crystal & space group & functional & abs. cross section per particle volume (small sphere in water, 400–700 nm) [μm²/μm³] & abs. cross section per particle volume (small sphere in water, 700–1350 nm) [μm²/μm³] \\
\hline
Pd$_2$NbTi & P4/mmm & r²SCAN & 17 & 3.8 \\
NiTmGe & Pnma & r²SCAN & 16 & 7.3 \\